DFT results

## theta-alumina, O vacancy, lowest-energy structure taken separately for each charge
DD-r2SCAN results
remark: not checked against measurements
acceptor ionization energy (−/0): 7.83 eV
∂(ε(0/-1) − E_VBM)/∂P: 17 meV/GPa
∂(E_CBM − ε(0/-1))/∂P: 29 meV/GPa

## Ti adatom on free-standing penta-PdS₂ monolayer
r2SCAN+rVV10 results
remark: an unsure charge correction; such values missed their lab check
(2−/−) double acceptor level above the valence band: 2.19 eV
(2−/−) double acceptor level below the conduction band: -0.75 eV
Fermi-level position of the -1/-2 charge-state transition, with the vacuum level as zero: -3.57 eV

## α-quartz germanium dioxide (P3₁21, No. 152), complex formed by an O vacancy and the H interstitial, lowest-energy structure taken separately for each charge
DD-r2SCAN results
remark: not checked against measurements
(−/+) transition level above the valence band: 6.03 eV
∂(ε(+1/-1) − E_VBM)/∂P: -5 meV/GPa
∂(E_CBM − ε(+1/-1))/∂P: 53 meV/GPa

## α-germanium telluride, Sb at the Ge position
DD-RSH-CAM + a hydrogenic model with r2SCAN's band mass results
remark: spin-orbit coupling matters here, and is left out; this method missed its lab check
(0/+) donor level above the valence band: 0.55 eV
donor ionization energy (0/+): 0.00 eV